DFT results

Na2NpMoO6 (space group P21/c)
functional: r²SCAN+U
hull distance: 177 meV atom⁻¹
D_calc: 6.31 g cm⁻³

Li2TlAsBr6 (space group #148)
functional: r²SCAN+rVV10
mean atoms-in-molecules (AIM) basin volume for Li: 3.8 Å3
mean atoms-in-molecules (AIM) basin volume for Tl: 33.6 Å3
mean atoms-in-molecules (AIM) basin volume for As: 15.7 Å3
mean atoms-in-molecules (AIM) basin volume for Br: 36.8 Å3